Simulation summary

Calculations on B2 TiCo with Meep, on r²SCAN yield a wire-grid polarizer extinction ratio at 248 nm of 27.4 dB and a wire-grid transmittance T at λ = 248 nm of 52 %.

Calculations on YBiSe2 [R-3m, rhombohedral] with Meep, on r²SCAN+rVV10 yield a wire-grid polarizer extinction ratio at 248 nm of 17.8 dB and a wire-grid transmittance T at λ = 248 nm of 44 %.

Calculations on pyrochlore Lu2Ru2O7 with Meep, on r²SCAN with the gap of HSE06 yield a wire-grid polarizer extinction ratio at 248 nm of 26.3 dB and a wire-grid transmittance T at λ = 248 nm of 48 %.

Calculations on Li2BaPb3 [P6/mmm, hexagonal] with Meep, on r²SCAN yield a wire-grid polarizer extinction ratio at 248 nm of 20.0 dB and a wire-grid transmittance T at λ = 248 nm of 46 %.

Calculations on GdTaO4 [P2/c, monoclinic] with Meep, on r²SCAN with the gap of HSE06 yield a wire-grid polarizer extinction ratio at 248 nm of 0.2 dB and a wire-grid transmittance T at λ = 248 nm of 100 %.

With Meep, on r²SCAN+rVV10, we obtain for Ac3Al2Sn2 [Immm, orthorhombic] a wire-grid polarizer extinction ratio at 248 nm of 22.1 dB and a wire-grid transmittance T at λ = 248 nm of 48 %.

With Meep, on r²SCAN+rVV10, we obtain for KHgSb [P6_3/mmc, hexagonal] a wire-grid polarizer extinction ratio at 248 nm of 14.4 dB and a wire-grid transmittance T at λ = 248 nm of 39 %.

With Meep, on r²SCAN with the gap of HSE06, we obtain for Ba2MnS3 [Pnma, orthorhombic] a wire-grid polarizer extinction ratio at 248 nm of 21.7 dB and a wire-grid transmittance T at λ = 248 nm of 52 %.